Calculated properties

Formula  Symmetry  System  Functional  Result
trigonal Hf4Ga2CN  #164  -  DFT-r2SCAN  electrons per atom (filled shells, C 2p) 3.3; band centre from the Fermi level (filled shells, C 2p) -3.55 eV; electrons per atom (filled shells, N 2p) 4.0; band centre from the Fermi level (filled shells, N 2p) -5.91 eV
tetragonal RhPd3In4  #123  -  DFT-r2SCAN  states at the Fermi level per eV per atom of its element (Rh 4d) 0.80; states at the Fermi level per eV per atom of its element (Pd 4d) 0.19; states at the Fermi level per eV per atom of its element (In 5s) 0.060; states at the Fermi level per eV per atom of its element (In 5p) 0.27
triclinic C4H7Al3FN2O12P3  #2  -  r2SCAN+rVV10  bulk modulus 33 GPa
rhombohedral SrLa2Co  #160  -  DFT-r2SCAN  log moment slope with log volume -0.32; hydrostatic bulk modulus 20.9 GPa
monoclinic strontium aluminosilicate  #15  -  DFT-r2SCAN  electrons per atom (filled shells, Al 3p) 0.7; band centre from the valence band top (filled shells, Al 3p) -3.36 eV; electrons per atom (filled shells, Si 3p) 0.9; band centre from the valence band top (filled shells, Si 3p) -3.85 eV; electrons per atom (filled shells, O 2p) 5.2; band centre from the valence band top (filled shells, O 2p) -2.29 eV
cubic Rh6In2N  #225  -  DFT-r2SCAN  colour CIELAB (L*) 81; colour CIELAB (a*) -2; colour CIELAB (b*) 12; colour CIELAB (C*) 12
orthorhombic La3Sn2O  #62  Mössbauer signal from 119Sn nuclei  DFT-r2SCAN  mean isomer shift against CaSnO3 or SnO2 2.02 mm/s
monoclinic Mg8AgZn2  #12  -  DFT-r2SCAN  width of hyperbolic range 0.00 eV; mean interband ε2 from 800 to 2500 nm 60